Simulation summary

NaSnSi3P4 (C2/m)
functional: r²SCAN+rVV10
crystal density: 2.91 g/cm3
E_coh per atom: 3.96 eV atom⁻¹

La6Th2O8Te5 (I4/mmm)
functional: r2SCAN
crystal density: 7.29 g/cm3
E_hull (compound itself excluded from the hull): 35 meV/atom
E_coh per atom: 6.50 eV atom⁻¹